First-principles data

With PBE0-D3(BJ)/SMD//B3LYP-D4, we obtain for the splitting of Ge(OH)2F-OSiH3 (model cluster for the oxide of SiGe) at its Ge–O bond with HF2⁻ as the etchant in aqueous medium (microsolvated by 3 extra waters, 1 mol/L etchant, associative route, not the most favorable path found) (remark: this method missed its lab check) a Gibbs energy barrier at 25 °C (largest rise from the reactants or any minimum reached first) of 37.7 kJ/mol.

Calculations on H2SO4 attack on an Al(OH)2(H2O)-OAl(OH)2(H2O) cluster representing Al2O3 with Al–O bond rupture in aqueous medium (3 more waters included explicitly, 1 mol dm⁻³ etchant with its components already associated, metal first takes up the new ligand) with ωB97M-V/C-PCM//B3LYP-D4 (remark: this method missed its lab check; the metal has fewer neighbors than in many solids, so may react far more easily than its film; the metal may hold too few waters; ωB97M-V's barriers on metals are below measured ones; forms with a further bridge, which can be much lower, were left out) yield a Gibbs energy barrier at 25 °C (largest rise from the reactants or any minimum reached first) of 75.5 kJ/mol and a log10 of the Eyring rate per bond in s⁻¹ (25 °C, 1 mol/L of preassociated etchant) of -0.4.

With ωB97M-V/SMD//B3LYP-D4, we obtain for the aqueous oxidation of the Ge-Si bond of Ge(OH)3-SiH3 (a cluster model of SiGe) by HO2⁻ (3 further explicit waters, etchant at 1 mol/L, multistep oxidation) (remark: this method missed its lab check; ωB97M-V's barriers for Ge and SiGe are far above those from measured etch rates) a Gibbs energy barrier at 25 °C (largest rise from the reactants or any minimum reached first) of 80.2 kJ/mol and a log10 of the Eyring rate per bond in s⁻¹ (25 °C, 1 mol/L of etchant) of -1.3.

With ωB97M-V/C-PCM//B3LYP-D4, we obtain for the aqueous cleavage of the Sn-O bond of Sn(OH)3-OSn(OH)3 (a cluster model of SnO2) by oxalic acid (3 additional explicit waters, etchant concentration 1 mol/L, via initial coordination of the entering group to the metal) (remark: this method missed its lab check; rough, as its top isn't a saddle; the metal has fewer neighbors than in many solids, so may react far more easily than its film; the metal may hold too few waters; ωB97M-V's barriers on metals are below measured ones; forms with a further bridge, which can be much lower, were left out) a Gibbs energy barrier at 25 °C (largest rise from the reactants or any minimum reached first) of 51.6 kJ/mol and a log10 of the Eyring rate per bond in s⁻¹ (25 °C, 1 mol/L of etchant) of 3.8.

Calculations on the aqueous cleavage of the Ge-H bond of Ge(SiH3)2F-H (a cluster model of SiGe) by HF (3 further explicit waters, etchant at 1 mol/L, associative path) with r2SCAN-D4/SMD//B3LYP-D4 (remark: this method missed its lab check; ωB97M-V's barriers for Ge and SiGe are far above those from measured etch rates) yield a Gibbs energy barrier at 25 °C (largest rise from the reactants or any minimum reached first) of 101.8 kJ/mol and a log10 of the Eyring rate per bond in s⁻¹ (25 °C, 1 mol/L of etchant) of -5.0.

Calculations on HF-mediated Si–N bond cleavage in the Si(NH2)F2-NHSiH3 cluster model of SiN_x in water (microsolvated by 3 extra waters, 1 mol/L etchant, associative route, not the most favorable path found) with r2SCAN-D4/SMD//B3LYP-D4 (remark: this method missed its lab check; ωB97M-V's Si-N barriers are far below those from measured etch rates) yield a Gibbs energy barrier at 25 °C (largest rise from the reactants or any minimum reached first) of 33.8 kJ/mol.

Calculations on the reaction in water in which the HO2⁻ anion oxidizes the Ge–H bond of the Ge cluster model Ge(GeH3)F2-H (microsolvated by 3 additional H2O, etchant at 1 M, multistep oxidative route, not the lowest identified) with ωB97M-V/SMD//B3LYP-D4 (remark: this method missed its lab check; probably too high, as this functional overestimates saddles with a long O-O bond; ωB97M-V's barriers for Ge and SiGe are far above those from measured etch rates) yield a Gibbs energy barrier at 25 °C (largest rise from the reactants or any minimum reached first) of 144.4 kJ/mol.

Calculations on the reaction of the F⁻ anion with GeH2(OH)–SnH3 (model compound for GeSn) that cleaves the Ge–Sn linkage in water (with 3 extra water molecules treated explicitly, 1 mol L⁻¹ etchant, direct pathway involving no adduct) with LC-ωPBE-D3(BJ)/SMD//B3LYP-D4 (remark: this method missed its lab check) yield a Gibbs energy barrier at 25 °C (largest rise from the reactants or any minimum reached first) of 141.4 kJ/mol and a log10 of the Eyring rate per bond in s⁻¹ (25 °C, 1 mol/L of etchant) of -12.0.